Computed values

compound; space group; case; method; CBM depth below vacuum [eV]
cesium iodide (CsI3); Pnma; (001) surface, t_film = 15.1 Å; GGA-PBEsol; 4.0